First-principles data

When a (210)-oriented surface of tetragonal NaCu4Cd2Ga5 in P4/mbm is calculated with DFT (r2SCAN), the surface energy per unit area is 0.72 J m⁻². When a (010)-oriented surface of monoclinic CdAl12Sn5O24 in Pm is calculated with DFT (r2SCAN), the surface energy per unit area is 0.95 J m⁻². We ran DFT (r2SCAN) on a (001)-oriented surface of orthorhombic Ga16Sn7GeO40 in Pmm2 and found that its surface energy per unit area is 1.14 J m⁻². When a (211)-oriented surface of cubic Ni3AuN in Pm-3m is calculated with DFT (r2SCAN), the surface energy per unit area is 1.89 J m⁻². We ran DFT (r2SCAN) on a (20-1)-oriented surface of monoclinic Fe2Pt3Al in P21/m and found that its surface energy per unit area is 1.75 J m⁻². When a (0001)-oriented surface of R-phase BFO is calculated with DFT (r2SCAN) (remark: may be polar), the surface energy per unit area is 1.02 J m⁻². When a (10-11)-oriented surface of hexagonal CaInN in P63mc is calculated with DFT (r2SCAN) (remark: may be polar), the surface energy per unit area is 0.97 J m⁻². When a (10-14)-oriented surface of rhombohedral Rh5Ge3 in R-3m is calculated with DFT (r2SCAN), the surface energy per unit area is 1.61 J m⁻². We ran DFT (r2SCAN) on a (111)-oriented surface of orthorhombic Zr3WRe5 in Cmcm and found that its surface energy per unit area is 3.11 J m⁻². We ran DFT (r2SCAN) on the (0001) surface of Mg3Pt in P63/mmc and found that its surface energy per unit area is 0.92 J m⁻². We ran DFT (r2SCAN) on a (101)-oriented surface of tetragonal WGeSi in P4/nmm and found that its surface energy per unit area is 2.19 J m⁻². When a (13-5)-oriented surface of monoclinic Nb7C6 in C2/m is calculated with DFT (r2SCAN), the surface energy per unit area is 1.84 J m⁻². When a (11-1)-oriented surface of double perovskite Eu2HoTaO6 is calculated with DFT (r2SCAN) (remark: may be polar), the surface energy per unit area is 1.23 J m⁻². When a (110)-oriented surface of orthorhombic AgHBrF in Cmc21 is calculated with r2SCAN+rVV10, the surface energy per unit area is 0.27 J m⁻². We ran DFT (r2SCAN) on a (-111)-oriented surface of triclinic Y7MoSi8O28 in P1 and found that its surface energy per unit area is 1.22 J m⁻². When the (0001) surface of K5YZr3Se8 in P3m1 is calculated with r2SCAN+rVV10, the surface energy per unit area is 0.30 J m⁻².